DFT results

HSE06 predicts that the Ti-Ag-Cu compound TiAgCu (I4mm) (same cell size and shape as ZrAgCu) (remark: without LO-TO splitting) has an ω_max(Γ) of 197 cm⁻¹.

MACE-MPA-0 (machine-learned potential) predicts that titanium rhodium arsenide (TiRhAs) (F-43m) (remark: without LO-TO splitting) has an ω_max(Γ) of 206 cm⁻¹.

MACE-MPA-0 (machine-learned potential) predicts that the Ti-Ir-Ga compound Ti2Ir3Ga (P4/mmm) (remark: without LO-TO splitting) has an ω_max(Γ) of 269 cm⁻¹.

r2SCAN gives Y2Ag2Se3S (Cm) (remark: without LO-TO splitting) an ω_max(Γ) of 276 cm⁻¹.